Computed values

4H-SiC (P63mc), interstitial F next to interstitial O, 4H polytype, charge 0, spin 1/2, about Cs symmetry by PBEsol on HSE06 geometries (remark: this charge is never the stable one) => combined contribution of all carbon atoms to the net spin magnetisation 0.77 electrons, combined contribution of all fluorine atoms to the net spin magnetisation 0.04 electrons, combined contribution of all oxygen atoms to the net spin magnetisation 0.06 electrons, combined contribution of all silicon atoms to the net spin magnetisation 0.13 electrons
alpha-quartz SiO2, C atom occupying a Si lattice site, charge +1, spin 1/2, about C1 symmetry by PBEsol on HSE06 geometries => combined contribution of all carbon atoms to the net spin magnetisation 0.00 electrons, combined contribution of all oxygen atoms to the net spin magnetisation 1.01 electrons, combined contribution of all silicon atoms to the net spin magnetisation -0.01 electrons